{"compound": "Sc3AlO6", "space_group": "R3, no. 146", "method": "PBE0", "remark": "doubtful: it includes the strain energy of another functional's geometry", "ΔH_mix relative to Sc2O3 (R-3c) and Al2O3 (R-3c) [meV per atom]": 40.90}